Calculated properties

Be3WN4 (space group P-43m), interstitial H (H_i) by the study of a defect in HSE06 (with r2SCAN+rVV10's lattice and size correction) → HSE06 donor level of Hi below the conduction band minimum 0.92 eV, defect acceptor charge transition level (CTL) relative to EV from the HSE06 hybrid functional 3.57 eV, distance of the deepest charge transition level from the closer band edge, calculated with HSE06 0.92 eV, HSE06 defect formation energy of interstitial hydrogen in the +1 charge state (Fermi level at the VBM, H2 gas reservoir) -1.00 eV